First-principles data

TaZrCN (P3m1), under uniaxial strain of -1.2% in the [1-100] direction by PBEsol → lattice constant a 3.036 Å, lattice constant c 5.775 Å, density 10.65 g/cm³, mean distance to the nearest neighbour 2.242 Å, shortest distance from N to its first shell of neighbours 2.234 Å, longest distance from N to its first shell of neighbours 2.324 Å
Ga2AlB3N6 (P3m1) by PBE+D3(BJ) → lattice constant a 2.872 Å, lattice constant c 20.04 Å, density 3.280 g/cm³, mean distance to the nearest neighbour 1.683 Å